First-principles data

Oxygen substituting for sulfur in 2H-MoS2 in P63/mmc, No. 194 (2H phase, experimental lattice constants, charge state 0, C_3v symmetry) was studied in RPBE, where its average O–Mo bond length over 3 bonds to the defect O equals 2.080 angstrom.